Compound & Space group & Case & Method & E_surf [J/m^2] \\
\hline
Pd2BaS3 & P21/m, no. 11 & (100) facet & r2SCAN+rVV10 & 0.7 \\